Calculated properties

SrHOI in P63mc, -3% biaxial strain in the (0001) plane
functional: PBEsol
remark: without LO-TO splitting
highest zone-center phonon frequency: 3548 cm⁻¹

Rb2TeF4Br2 in I4/mmm
functional: PBEsol
volume: 27.5 Å³ per atom

La2Sn2S3OCl2 in Pm
functional: HSE06
calculated smallest direct gap: 2.455 eV
hole mass (harmonic mean over directions): 1.484 m_e

Nb2ZrC2 in R-3m, on the lattice of TaNb2C2
functional: PBEsol
resistivity from phonons at 300 K (in the basal plane): 19.65 μΩ cm
resistivity from phonons at 300 K (along c): 26.70 μΩ cm
electron-phonon coupling constant λ: 0.238
electrons' mean free path at 300 K: 13.22 nm